DFT results

1. rocksalt InN (001), 4.7 Å film: DFT-LDA work function 4.6 eV